First-principles data

[r²SCAN] SiGe5O12 in #1: atomic volume = 13 Å³ per atom